Simulation summary

[LDA] AsPSnZn (Cc): calculated band gap = 0.2 eV
[LDA] PdNi intermetallic (C2/m), (001) face, film thickness 8.6 Å: calculated band gap = 0.0 eV